DFT results

At the DFT (r2SCAN) level, Be_Ru in CsCl-type ruthenium aluminide (on 1 of 16 sublattice sites) shows an average DOS within approximately ±0.4 eV of the Fermi level of 0.633 states/eV per atom.
According to HISS, Zn substituting for Mn in CaMnF5 in C2/c (1 in 4) (remark: not the ground state) has a theoretical HOMO-LUMO gap of 0.401 eV, a total spin magnetic moment of the cell of 11 μB and a largest local spin magnetic moment μ_spin of 3.263 μB.
At the TM level, neutral V_In (site 1 of 2) in In3YLa2Te6 in #12 (36-site supercell, all Δμ = 0 relative to the elemental phases) (remark: doubtful: it includes the strain energy of another functional's geometry) shows an energy of formation of 0.32 eV.
At the PET-OMAD-S (machine-learned potential) level, Al4InGaN2As4 in Cm (remark: doubtful: the cell and its end members may not have kept one structure) shows a mixing enthalpy with respect to Cm In5GaN2As4 and Cm Al5GaN2As4 of 21.66 meV atom⁻¹.
At the PBEsol+DMFT level, Ir_Ru in RuCa6O8 in #225 (on 1 of 4 sublattice sites) shows a highest long-lived on-site d-electron moment in the paramagnetic (PM) phase of 1.961 μB and a maximum short-time (τ = 0) d-shell moment of 2.275 μB.
At the PBEsol+D3(BJ) level, As_Te (next to 3 Cd and 1 Mg) in Cd3Mg3S4Te2 in #156 (on 1 of 8 sublattice sites) (remark: doubtful: it includes the strain energy of another functional's geometry) shows a ΔE_sub of 0.83 eV.
According to MS0, Nb3Ti3C2 in #25 (remark: doubtful: it includes the strain energy of another functional's geometry) has a mixing enthalpy with respect to Pmmn Nb3C and Pmmn Ti3C of 14.95 meV atom⁻¹.
At the DFT (PBEsol) level, Ir3CoNb4 in #6 (remark: doubtful: the cell and its end members may not have kept one structure) shows a mixing enthalpy with respect to Pnma NbCo and Pnma NbIr of 18.38 meV atom⁻¹.
At the MACE-MPA-0 (machine-learned potential) level, Sc2S2Se in #71 shows an average volume per atom of 22.9 Å³/atom.
At the DFT (LDA) level, a neutral Pt-on-Au antisite in Ca2PtAu in Amm2 (24-atom cell, from the pure elements) (remark: doubtful: it includes the strain energy of another functional's geometry) shows an energy of formation of -0.10 eV.
According to r2SCAN+D4, Ag2Ba2S2Se in #12 has a me* of 0.31 mₑ.
According to DFT (PBEsol), the (001) surface of Y2SiSe in I41/amd (8.6 Å film) has an average DOS within approximately ±0.2 eV of the Fermi level of 0.160 states/eV per atom.
At the DFT (LDA) level, a (001)-oriented Ti3Sc surface in #59 (20.9 Å thick film) (remark: doubtful: it includes the strain energy of another functional's geometry) shows an E_surf of 1.79 J m-2.
According to DFT (PBEsol), a (100)-oriented FeNb5 surface in #65 (9.1 Å thick film) has an E_surf of 2.41 J m-2.
According to r2SCAN+rVV10, a neutral S-on-Se antisite in MgZn2S2Se in Cm (36-atom cell, from the pure elements) has an energy of formation of -0.41 eV.
According to DFT (PBEsol), Mg_Na in monoclinic sodium hydroxide (on 1 of 8 sublattice sites) (remark: doubtful) has a total spin magnetic moment of the cell of 0.125 μB and a largest local spin magnetic moment μ_spin of 0.002 μB.
At the DFT (r2SCAN) level, a (100)-oriented Zn2AuLa8 surface in #12 (9.0 Å thick film) shows a mean nearest-neighbour (NN) spacing of 3.062 angstrom, a z_max − z_min of the slab's atomic positions of 7.011 angstrom and a shortest nearest-neighbor distance of 2.955 angstrom.
According to DFT (r2SCAN), Se substituting for Cl in Fr2SiCl6 in Fm-3m (1 in 24) has a cell length a of 10.50 angstrom, a ⟨dNN⟩ at the dopant site of 2.361 angstrom and a relative change in volume per atom of 0.735 %.
At the WC level, AuCuB2S4 in #1 (remark: doubtful) shows a me* of 0.71 mₑ.
According to hybrid DFT (HSE06), neutral vanadium on the Pd site in PdPt2V in #123 (calculated in a cell of 32 atoms) has an average DOS within approximately ±0.4 eV of the Fermi level of 0.399 states/eV per atom, a spin polarisation near the Fermi level of 25.32 %, a total spin magnetic moment of the cell of 16.49 μB and a largest local spin magnetic moment μ_spin of 1.947 μB.
At the DFT (r2SCAN) level, Ru2ZnCa7O12 in #155 (remark: doubtful) shows an average DOS within approximately ±0.4 eV of the Fermi level of 0.170 states/eV per atom.
According to DFT (r2SCAN), a neutral Ta-on-Nb antisite in Ta5NbC6 in P-3m1 (48-atom cell) has an average outward relaxation of the first-neighbor shell around the defect of -0.016 angstrom and a displacement d_max of the most displaced host atom of 0.016 angstrom.
At the DFT (r2SCAN) level, neutral V_As (8-fold site) in tantalum diarsenide (TaAs2) in #12 (calculated in a cell of 36 atoms) shows an average outward relaxation of the first-neighbor shell around the defect of 0.002 angstrom and a displacement d_max of the most displaced host atom of 0.154 angstrom.
According to hybrid DFT (HSE06), neutral V_Ga in GaZnMn4C2 in #187 (calculated in a cell of 32 atoms) has an average DOS within approximately ±0.4 eV of the Fermi level of 0.304 states/eV per atom, a spin polarisation near the Fermi level of -9.39 %, a total spin magnetic moment of the cell of 45.81 μB and a largest local spin magnetic moment μ_spin of 3.039 μB.
At the DFT (r2SCAN) level, B_C (next to 3 Si and 1 Ti) in Ti2NbSiC4 in #156 (on 1 of 16 sublattice sites) shows a ΔE_sub of 0.91 eV.
At the DFT (PBEsol) level, a neutral Cd interstitial in CdZn3S2Te2 in Pm (32-atom cell, from the pure elements) shows an energy of formation of 2.34 eV.
According to DFT (PBEsol), Ta11Nb in Cmmm has a bulk modulus K of 205 GPa.
According to DFT (LDA), As_Te (site 1 of 6) in Mo3TiS2Te6 in #156 (on 1 of 24 sublattice sites) (remark: doubtful: it includes the strain energy of another functional's geometry) has a ΔE_sub of 0.53 eV.
According to CHGNet 0.3.0 (machine-learned potential), a (110)-oriented Heusler GaCo2Nb surface (6.2 Å thick film) has an E_surf of 1.19 J m-2.
At the rVV10 level, a nanosheet of PtSnHfSe6 in #146 (2-layer-thick film) shows an IP of 5.86 eV.
At the hybrid DFT (HSE06) level, the (110) surface of La5AgZn4 in P4/mmm (10.5 Å film) (remark: doubtful: the cells may differ in a second way, such as a distortion that only some of them made, so their differences needn't come from the stated change) shows an average DOS within approximately ±0.2 eV of the Fermi level of 0.713 states/eV per atom.
At the HISS level, a (100)-oriented Ga5P2As2Sb surface in #5 (17.9 Å thick film) shows a theoretical smallest direct gap of 1.775 eV.